[harmonic transition-state theory on RPBE//rev-vdW-DF2] loss of one H atom from adsorbed Rh(CH₂CHCH₂)₃ to the Rh(211) surface, leaving Rh(CH₂CHCH₂)₂(CH₂CHCH)* and H*, at a CH₂CHCH₂ precoverage of 2.2 per nm², cell cross-section 1.78 nm^2 (remark: may be too fast, as any rise to the separated fragments isn't counted): log10 of the reactive sticking coefficient at 300 °C, neglecting site blocking by the layer = -21.7
[RPBE ΔSCF on r2SCAN+rVV10 geometries] clean Co(0001), C atom (bonded to H and 2 C, and to 3 Co of the surface; one of 2 alike) of intact adsorbed Mo(C6H6)2, adsorption density 1.19 nm⁻² (remark: not checked against measurements; partly dissociated, with a bond stretched by over 18%): core-level C 1s binding-energy shift (relative to C bonded to H, 2 C and Mo in gaseous Mo(C6H6)2, after adding the adsorbate-free surface's work function) = -0.46 eV